First-principles data

- Au (space group Fm-3m), free-standing 0.71 nm thick (111) film, 3 atomic layers, with 6.8 Cl atoms/nm² adsorbed in an ordered layer on the top face, 300 K, current along [1-21]: PBEsol on rescaled r2SCAN geometries (remark: not checked against measurements; the adsorbed atoms are so close that they probably repel and overlap) ballistic conductance per unit width 7.67 G₀/nm, ballistic Landauer conductance per cross-sectional area G/A 0.840 ×10¹⁵ S/m², ballistic conductance per area normalized to the bulk value 0.951, bulk-normalized conductivity (CRTA, same τ as bulk) 0.681, ballistic conductance ratio G/G_clean (same crystallographic direction) 0.914
- cubic Cu (space group Fm-3m), free-standing (100) nanofilm (thickness 1.07 nm), 6 atomic layers, with 7.8 N atoms/nm² adsorbed in an ordered layer on the top face, 300 K, current along [001]: r²SCAN (remark: not checked against measurements; the adsorbed layer is unstable against desorbing as molecules) ballistic electrical conductance per unit width with a rigid -0.2 eV shift of the Fermi level 9.03 G₀/nm, ballistic electrical conductance per unit width with a rigid -0.1 eV shift of the Fermi level 8.36 G₀/nm, ballistic electrical conductance per unit width with a rigid +0.1 eV shift of the Fermi level 9.48 G₀/nm, ballistic electrical conductance per unit width with a rigid +0.2 eV shift of the Fermi level 10.2 G₀/nm
- TaSi2 (space group P6222), free-standing 0.66 nm thick (0001) film, 3 atomic layers, 300 K, current along [10-10]: PBEsol on rescaled r2SCAN geometries (remark: not checked against measurements) ballistic electrical conductance per unit width with a rigid -0.2 eV shift of the Fermi level 6.88 G₀/nm, ballistic electrical conductance per unit width with a rigid -0.1 eV shift of the Fermi level 7.02 G₀/nm, ballistic electrical conductance per unit width with a rigid +0.1 eV shift of the Fermi level 5.70 G₀/nm, ballistic electrical conductance per unit width with a rigid +0.2 eV shift of the Fermi level 5.60 G₀/nm
- tetragonal Ru-Al compound Ru2Al3 (space group I4/mmm), free-standing (110) nanofilm (thickness 0.65 nm), 3 atomic layers, 300 K, current along [1-1-1]: PBEsol + non-self-consistent spin-orbit coupling on rescaled r2SCAN geometries (remark: not checked against measurements) ballistic electrical conductance per unit width with a rigid -0.2 eV shift of the Fermi level 3.66 G₀/nm, ballistic electrical conductance per unit width with a rigid -0.1 eV shift of the Fermi level 4.13 G₀/nm, ballistic electrical conductance per unit width with a rigid +0.1 eV shift of the Fermi level 4.21 G₀/nm, ballistic electrical conductance per unit width with a rigid +0.2 eV shift of the Fermi level 4.16 G₀/nm